First-principles data

| compound | space group | case | functional | remark | result |
|---|---|---|---|---|---|
| monoclinic In5CPN3 | Cm | - | vdW-DF-cx | doubtful: the cells may differ in a second way, such as a distortion that only some of them made, so their differences needn't come from the stated change | density of states within about 0.4 eV of the Fermi energy 0.313 states/eV per atom |
| alpha-Sr2VO4 | I4/mmm | phosphorus-on-oxygen substitution (next to 1 V), on 1 of 20 sublattice sites | DFT (PBEsol) | - | density of states within about 0.4 eV of the Fermi energy 0.346 states/eV per atom; spin polarization around the Fermi energy 44.36 %; net spin magnetisation per cell 2.355 μ_B; largest atomic spin magnetic moment 0.444 μ_B |
| rhombohedral Ca3Ni8In | R3m | manganese-on-nickel substitution (site 3 of 4), doped with 4.17% manganese | r2SCAN meta-GGA | - | density of states within about 0.4 eV of the Fermi energy 0.737 states/eV per atom; spin polarization around the Fermi energy -16.51 %; net spin magnetisation per cell 6.378 μ_B; largest atomic spin magnetic moment 3.601 μ_B |
| Hf2B3 | Cmcm | Al substituting for B (site 3 of 3), 1 in 30 | BEEF-vdW | - | density of states within about 0.4 eV of the Fermi energy 0.290 states/eV per atom |
| orthorhombic TiWMoAl9 | Fmm2 | silicon-on-aluminum substitution (next to 8 Al, 1 Mo, 1 Ti and 2 W), on 1 of 27 sublattice sites | DFT (PBEsol) | - | density of states within about 0.4 eV of the Fermi energy 0.385 states/eV per atom |
| tetragonal Mn3Pd12Sb | P4/mmm | - | r2SCAN meta-GGA | - | density of states within about 0.4 eV of the Fermi energy 0.671 states/eV per atom; spin polarization around the Fermi energy -11.45 %; largest atomic spin magnetic moment 4.296 μ_B |
| tetragonal Zr2Rh25 | I4/mmm | intermediate pair | HISS | - | density of states within about 0.4 eV of the Fermi energy 0.740 states/eV per atom |
| orthorhombic LaPtSi2 | Cmcm | neutral vacancy on the lanthanum sublattice, 32-atom host supercell | AM05 | - | density of states within about 0.4 eV of the Fermi energy 0.414 states/eV per atom |
| monoclinic Mg7In | C2/m | neutral vacancy on the magnesium sublattice (next to 2 In and 10 Mg), 32-atom host supercell | DFT (PBEsol) | - | density of states within about 0.4 eV of the Fermi energy 0.432 states/eV per atom |
| FeAl | Pm-3m | Cr substituting for Fe, 1 in 16 | DFT (PBEsol) | - | density of states within about 0.4 eV of the Fermi energy 1.116 states/eV per atom; spin polarization around the Fermi energy -56.55 %; net spin magnetisation per cell 12.76 μ_B; largest atomic spin magnetic moment 2.376 μ_B |
| tetragonal La2Pt2Pd4B | I4/mmm | nickel-on-platinum substitution, on 1 of 8 sublattice sites | HSE06 hybrid DFT | - | density of states within about 0.4 eV of the Fermi energy 0.283 states/eV per atom |
| In3Sn | P4/mmm | neutral B interstitial, 32-atom cell | r2SCAN meta-GGA | - | density of states within about 0.4 eV of the Fermi energy 0.447 states/eV per atom |
| orthorhombic YGe | Pnma | indium-on-germanium substitution, on 1 of 16 sublattice sites | r2SCAN+SOC | - | density of states within about 0.4 eV of the Fermi energy 0.459 states/eV per atom |
| Pd3InSn2 | C2/m | Zn substituting for In, 1 in 6 | HSE06 hybrid DFT | - | density of states within about 0.4 eV of the Fermi energy 0.365 states/eV per atom |
| tetragonal Ca2Pd4AlGe3 | P-4m2 | - | rev-vdW-DF2 | - | density of states within about 0.4 eV of the Fermi energy 0.509 states/eV per atom |
| trigonal ZrPtSe2Te2 | P3m1 | neutral vacancy on the tellurium sublattice (site 4 of 4), 36-atom host supercell | OFR2 | doubtful | density of states within about 0.4 eV of the Fermi energy 0.322 states/eV per atom |